[r2SCAN+rVV10 on rescaled r2SCAN geometries] Ti2AlC (space group P63/mmc), interstitial P, most stable site, P next to 3 Al and 6 Ti, P taken from P2 gas (remark: not checked against measurements): energy of solution ΔE_sol (ZPE not included) = -1.66 eV, solution energy including r2SCAN zero-point energy = -1.63 eV